Simulation summary

| Compound | Space group | Method | Remark | Excess enthalpy over a mechanical mixture of I41md HfSe and I41md HfTe [meV atom⁻¹] |
|---|---|---|---|---|
| monoclinic Hf2TeSe | Pc, monoclinic | N12-SX | doubtful: it includes the strain energy of another functional's geometry | 70.27 |